Computed values

Within HSE06, Ag substituting for Ga (Ag_Ga) in zinc-blende GaAs in F-43m (charge -1, spin 1/2, about C1 symmetry, nucleus: As with 3 Ga at 2.42 to 2.44 Å and 1 Ag at 2.55 Å, with the most spin) (remark: sensitive to the k-mesh; rough, as it's sensitive to the k-mesh) is found to have a CQ(⁷⁵As) of 47.4 MHz and an asymmetry parameter of the electric-field-gradient (EFG) tensor of 0.01.